Computed values

Calculations on NbP (niobium phosphide) (space group I4_1md) with r2SCAN (remark: not checked against measurements) yield a bulk ballistic conductance per area at 300 K (along [11-1]) of 0.0354 ×10¹⁵ S/m².
Calculations on Co (cobalt) (space group Fm-3m) with RPBE on rescaled PBEsol geometries (remark: not checked against measurements) yield a bulk ballistic conductance per area at 300 K (along [011]) of 1.59 ×10¹⁵ S/m².
Calculations on ZrN (zirconium mononitride) (space group Fm-3m) with RPBE on rescaled r²SCAN geometries (remark: not checked against measurements) yield a bulk ballistic conductance per area at 300 K (along [1-21]) of 1.12 ×10¹⁵ S/m².
Calculations on Cu (copper) (space group Fm-3m) with PBEsol on rescaled r²SCAN geometries (remark: not checked against measurements) yield a bulk ballistic conductance per area at 300 K (along [10-1]) of 1.18 ×10¹⁵ S/m².
With r2SCAN, we obtain for RhAl (rhodium aluminide) (space group Pm-3m) (remark: not checked against measurements) a bulk ballistic conductance per area at 300 K (along [010]) of 0.469 ×10¹⁵ S/m².
Calculations on Mo3Al (space group Pm-3n) with r2SCAN (remark: not checked against measurements) yield a bulk ballistic conductance per area at 300 K (along [10-1]) of 0.497 ×10¹⁵ S/m².
Calculations on Pd2Si (space group P-62m) with PBEsol + non-self-consistent spin-orbit coupling on rescaled r²SCAN geometries (remark: not checked against measurements) yield a bulk ballistic conductance per area at 300 K (along [2-1-10]) of 0.350 ×10¹⁵ S/m².
Calculations on NbSi2 (niobium disilicide) (space group P6_222) with RPBE on rescaled r²SCAN geometries (remark: not checked against measurements) yield a bulk ballistic conductance per area at 300 K (along [2-1-10]) of 0.354 ×10¹⁵ S/m².
Calculations on Ni2Si (dinickel silicide) (space group Pnma) with r2SCAN (remark: not checked against measurements) yield a bulk ballistic conductance per area at 300 K (along [100]) of 0.680 ×10¹⁵ S/m².
With r2SCAN, we obtain for Ta (tantalum metal) (space group Im-3m) (remark: not checked against measurements) a bulk ballistic conductance per area at 300 K (along [1-21]) of 1.72 ×10¹⁵ S/m².
Calculations on IrSi (space group Pnma) with PBEsol + non-self-consistent spin-orbit coupling on rescaled r²SCAN geometries (remark: not checked against measurements) yield a bulk ballistic conductance per area at 300 K (along [010]) of 0.680 ×10¹⁵ S/m².
Calculations on MoSi2 (molybdenum disilicide) (space group I4/mmm) with PBEsol on rescaled r²SCAN geometries (remark: not checked against measurements) yield a bulk ballistic conductance per area at 300 K (along [010]) of 0.118 ×10¹⁵ S/m².
Calculations on Ir (iridium) (space group Fm-3m) with r2SCAN (remark: not checked against measurements) yield a bulk ballistic conductance per area at 300 K (along [001]) of 2.02 ×10¹⁵ S/m².
With RPBE on rescaled r²SCAN geometries, we obtain for Mo (molybdenum) (space group Im-3m) (remark: not checked against measurements) a bulk ballistic conductance per area at 300 K (along [10-1]) of 1.17 ×10¹⁵ S/m².
Calculations on W (tungsten) (space group Im-3m) with RPBE on rescaled r²SCAN geometries (remark: not checked against measurements) yield a bulk ballistic conductance per area at 300 K (along [110]) of 0.819 ×10¹⁵ S/m².
With r2SCAN, we obtain for PtAl (space group P213) (remark: not checked against measurements) a bulk ballistic conductance per area at 300 K (along [1-21]) of 0.200 ×10¹⁵ S/m².
Calculations on TaSi2 (space group P6222) with PBEsol + non-self-consistent spin-orbit coupling on rescaled r²SCAN geometries (remark: not checked against measurements) yield a bulk ballistic conductance per area at 300 K (along [11-20]) of 0.372 ×10¹⁵ S/m².
Calculations on Nb (niobium metal) (space group Im-3m) with r2SCAN (remark: not checked against measurements) yield a bulk ballistic conductance per area at 300 K (along [110]) of 1.85 ×10¹⁵ S/m².
Calculations on PtSi (space group Pnma) with RPBE on rescaled r²SCAN geometries (remark: not checked against measurements) yield a bulk ballistic conductance per area at 300 K (along [001]) of 0.384 ×10¹⁵ S/m².
With RPBE on rescaled r²SCAN geometries, we obtain for RhSi (rhodium silicide) (space group P2_13) (remark: not checked against measurements) a bulk ballistic conductance per area at 300 K (along [1-21]) of 0.105 ×10¹⁵ S/m².
With PBEsol on rescaled r²SCAN geometries, we obtain for Al3Sc (space group Pm-3m) (remark: not checked against measurements) a bulk ballistic conductance per area at 300 K (along [111]) of 0.550 ×10¹⁵ S/m².
With r2SCAN, we obtain for TiSi2 (space group Fddd) (with a the shortest axis and c the longest) (remark: not checked against measurements) a bulk ballistic conductance per area at 300 K (along [100]) of 0.669 ×10¹⁵ S/m².
Calculations on TiAl (titanium aluminide) (space group P4/mmm) (indexed in the four-atom cell setting) with RPBE on rescaled r²SCAN geometries (remark: not checked against measurements) yield a bulk ballistic conductance per area at 300 K (along [100]) of 0.849 ×10¹⁵ S/m².
Calculations on Ru (ruthenium metal) (space group P6_3/mmc) with r2SCAN (remark: not checked against measurements) yield a bulk ballistic conductance per area at 300 K (along [1-210]) of 1.46 ×10¹⁵ S/m².